| Formula | Symmetry | Case | Functional | Maximum atom-resolved spin moment [μB] | Strain-induced change in total energy [meV per atom] | Tension-positive uniaxial stress [GPa] |
|---|---|---|---|---|---|---|
| CoCu | #12 | +0.8% uniaxial strain along [100] | PBE | 1.600 | 0.431 | 1.159 |